Task: estimate the PET-OMat-S (machine-learned potential) result for Zr₃NbN₄ (P4/mmm).
Answer: ΔEf -1.6 eV per atom

Task: estimate the LDA result for ScNi (Pm-3m) (at 12 GPa).
Answer: electronic density of states near the Fermi level (within about 0.2 eV) 0.584 states/eV per atom and mean Fermi speed 6.494 10⁵ m/s

Task: estimate the LDA result for NaHg2 (Fd-3m) (on the lattice of NaAg2).
Answer: electronic density of states near the Fermi level (within about 0.2 eV) 0.294 states/eV per atom

Q: What does PET-OMAD-S (machine-learned potential) give for TlGaSe₂ (I4/mcm) (remark: without LO-TO splitting)?
A: The ω_max(Γ) is 264 cm⁻¹.

Task: estimate the r2SCAN result for Nb₃WAl₂C₂ (P3m1).
Answer: ΔEf -0.5 eV per atom

Q: What does LDA give for Al₂NP (R3m) (-2.4% biaxial strain in the (0001) plane)?
A: The mean atomic volume is 14 Å³ per atom.

Task: estimate the PBEsol result for rock-salt TaC (Fm-3m) (at 8 GPa) (remark: without LO-TO splitting).
Answer: ω_max(Γ) 587 cm⁻¹

Q: What does PET-OMAD-S (machine-learned potential) give for AlBP2 (P-4m2) (-1% uniaxial strain along [100])?
A: The mean atomic volume is 16 Å³ per atom.